First-principles data

interstitial H at the asymmetric 52.2° grain boundary (3 -4 0)/(2 -11 10) (Σ75) in fcc Cu, site ranked 107 of 151 from the most stable by a learned potential, 1.04 solute atoms per nm² by r2SCAN (remark: not checked against measurements; may depend on the cell's size) → E_seg relative to the most stable site in bulk Cu (negative if bound) 0.01 eV